the reaction Sc(Cp)* + H* → Sc* + CpH* on Sc/Si-terminated ScSi(010) (axes c < a < b) was studied in optB88-vdW//rev-vdW-DF2 (remark: the same calculation in rev-vdW-DF2 missed its lab check; the program warned about an electronic state; the saddle is only one stage's, and another may be higher; DFT didn't follow the whole path), where its E$_{act}$ vs. separately adsorbed reactants equals 2.14 eV.
Within r²SCAN+rVV10, a C atom (in C2H4O2; bonded to 3 H and C) of reacted acetic acid (inserted into a surface Si-Si bond) on Si(100)-(2×1), with one H on each dimer atom (coverage 0.85 per nm²) (remark: other products may be lower) is found to have a shortest C–H bond of 1.09 Å, a longest C–H bond of 1.10 Å, a bonded C–C distance of 1.52 Å and a height h above the top non-H atom of the adsorbate-free slab of 2.8 Å.
Within RPBE//r²SCAN+rVV10, the etch step *NbF + *F → NbF2(g) (the Nb is an adatom, and takes F from the terrace) on Nb(110) with 0.8×10¹⁴ F/cm² on its terrace (1.23 nm² cell) (remark: not checked against measurements; the open-shell product is less sure) is found to have an E$_{rxn}$ to the isolated products of 3.05 eV and an E$_{des}$ of the gaseous product of 3.54 eV.
Within r²SCAN-D4/SMD//B3LYP-D4, the aqueous cleavage of the Si-O bond of Si(OSiH3)2F-OSiH3 (a cluster model of SiO2) by HO2⁻ (keeping its O-O bond) (3 further explicit waters, etchant at 1 mol/L, associative path) (remark: this method missed its lab check) is found to have a Gibbs free energy barrier at 25 °C (largest rise from the reactants or any preceding minimum, including off-path minima) of 64.1 kJ/mol and a log10 k (Eyring, per bond, k in s⁻¹, 25 °C, 1 M etchant) of 1.6.
a short-circuited W(110)/Hf$_{0.5}$Zr$_{0.5}$O$_2$(001)/W(110) capacitor with a polar Pca2_1 film (8 cation planes thick, ordered alloy, bcc W strained to fit the film, abrupt single-domain model, polarization counted from cubic fluorite, with 1/6 O added for each outermost cation at its top interface, polarized toward the top interface) was studied in r²SCAN+rVV10 (remark: not checked against measurements), where its P$_z$(mid-film structure) − P$_z$(cubic fluorite) at zero field equals 58.2 μC cm⁻², its dielectric displacement at the film centre equals 58.8 μC cm⁻², its relative change in out-of-plane lattice spacing from bulk to film center at the same in-plane lattice equals -0.2 % and its average out-of-plane polar off-centering of cations relative to anions in the bulk equals 0.29 Å.
Within CCSD(T)//ωB97X-D3(BJ), the gas-phase dissociative electron attachment e⁻ + IrH2F2 → IrH2F + F⁻ (remark: not checked against measurements) is found to have an E$_{th}$ (thermochemical, 0 K) of 0.77 eV.
The reaction Hf(OiPr)4 → C12H27HfO4* + H* (by C-H scission; Hf(OiPr)4 = tetraisopropoxohafnium) at a full inhibitor layer of (dimethylamino)trimethylsilane (bound by SiMe3(NMe2) → SiC5H14N* + ½ H2; 2.0 per nm²) on bare W(110) (1.48 nm² cell) was studied in rev-vdW-DF2//r²SCAN+rVV10 (remark: not checked against measurements; the inhibitors move aside, over an unknown barrier), where its adsorbed-product state energy with respect to the isolated reactants equals -0.03 eV.
Within rev-vdW-DF2, the formation of CHC* and H* from C$_2$H$_2$* on the Al/Ni-terminated NiAl(110) slab with I preadsorbed at an areal density of 3.2 nm⁻² (0.94 nm² cell) (remark: not checked against measurements) is found to have an energy of reaction with all species adsorbed separately of 0.56 eV.
Within LAK ΔSCF on r²SCAN geometries, an O atom (of a hydroxyl; neighbours Zn at 1.98 Å (which has 4 O), In at 2.15 Å (5 O), In at 2.49 Å (6 O); H at 1.020 Å; 1.02 Å from the defect) at interstitial H (charge +1; as a hydroxyl; nearest metals Zn at 2.3 Å, Ga at 2.5 Å, In at 2.6 Å, Zn at 2.8 Å and In at 2.9 Å) in low-density non-crystalline InGaZnO$_4$ (mass density 5.53 g/cm³) (remark: a learned potential made the glass; without the cell's charged background, about 0.2 eV higher per unit of positive charge) is found to have an O 1s core-level shift (CLS) from the mean O binding energy in the pristine film of 1.39 eV.
Within r2SCAN, an O atom (bonded to 3 In and 1 Ga; 3.30 Å from the defect) at an O vacancy holding one H (charge +1; as H on metal; the missing O was bonded to 1 In, 1 Ga and 2 Zn; nearest metals Zn at 2.0 Å, Zn at 2.0 Å, In at 2.5 Å, Ga at 2.9 Å and Ga at 3.2 Å) in amorphous In-Ga-Zn oxide (In:Ga:Zn = 3:1:2) (remark: such values missed their lab check; a learned potential made the glass) is found to have a ¹⁷O QCC (C_Q) of 3.29 MHz and a quadrupolar asymmetry parameter η$_Q$ of 0.66.
Within rev-vdW-DF2 on r²SCAN+rVV10 geometries, Cu adatom on suspended single-layer 1H-MoS$_2$ with a single Re_Mo substitution (remark: not checked against measurements; assumes that the spin changes freely) is found to have an energy barrier for passing through the monolayer from the landing site of 3.34 eV.
gaseous Te(tBu)2 was studied in PBE0-D3(BJ), where its r(Te-C) between the central atom and the ligand equals 2.193 Å, its intrinsic atomic orbital charge on the central Te equals 0.17 e and its Bader partial charge on the Te centre equals 0.31 e.